Calculated properties

With r2SCAN meta-GGA, we obtain for CsScTe2 (space group Ama2) (remark: doubtful) an average electron effective mass of 2.08 m_e.
With TASK, we obtain for AgCuZnSiTe4 (space group I-4) a harmonic average of the effective mass of holes over crystal directions of 0.455 m_e.
With r2SCAN meta-GGA, we obtain for monoclinic Ba2CaMgZn2Se6 (space group No. 12) a density of 4.919 g cm⁻³, a mean nearest-neighbour distance of 2.663 angstrom, a lattice constant a of 14.10 angstrom, a b lattice parameter of 4.189 angstrom, a c of 10.79 angstrom and a β angle of the conventional unit cell of 91.64 deg.
With GAM, we obtain for rhombohedral LaYO2 (space group No. 166) (remark: without LO-TO splitting) an ω_max(Γ) of 541 cm-1.
With PET-OMat-S (machine-learned potential), we obtain for Sc3SnC (space group Pm-3m) a volume of 18.7 A^3/atom.
Calculations on MgSc2Rh (space group P4mm) (at 6 GPa) with r2SCAN meta-GGA yield a volume of 18.5 A^3/atom.
Calculations on trigonal Li2ZrP2 (space group No. 164) with MS2 yield a DOS near EF (about ±0.2 eV) of 0.050 states/eV per atom.
With HISS+SOC, we obtain for cubic IrGe2 (space group No. 225) (remark: doubtful) a Fermi velocity averaged over the Fermi surface of 7.250 10⁵ m/s.
Calculations on PbSe2 (space group Pa-3) (+1.2% biaxial strain in the (111) plane) with r2SCAN meta-GGA yield a lowest optical-branch frequency at the BZ center (negative for an imaginary mode) of 16.59 cm-1.
With DFT (PBEsol), we obtain for tetragonal lanthanum orthoantimonate (space group No. 88) a ΘD (elastic) of 299.2 K.
Calculations on triclinic AgAlGeSeS3 (space group No. 1) with DFT (PBEsol) (remark: doubtful) yield a harmonic average of the effective mass of holes over crystal directions of 1.437 m_e.
With HSE06 hybrid DFT, we obtain for monoclinic HfZr2N (space group No. 5) (under uniaxial strain of -1% in the [100] direction) a volume of 17.8 A^3/atom.
Calculations on monoclinic Ni3Sn4 (space group No. 12) (external pressure of 15 GPa) with DFT (PBEsol) yield a lowest optical-branch frequency at the BZ center (negative for an imaginary mode) of 109.5 cm-1.
Calculations on trigonal Ta3Nb3CN2 (space group No. 156) with HSE06 hybrid DFT yield a volume of 13.5 A^3/atom.
With r2SCAN meta-GGA, we obtain for cubic SrPdZn4 (space group No. 216) a volume of 17.1 A^3/atom.
With DFT (PBEsol), we obtain for rhombohedral ThOsH6 (space group No. 166) a shear modulus (VRH average) of 65.16 GPa, a VRH-averaged elastic modulus E of 163.6 GPa, an elastic stiffness c11 of 235.7 GPa, an elastic stiffness c12 of 69.33 GPa and an elastic stiffness c13 of 64.84 GPa.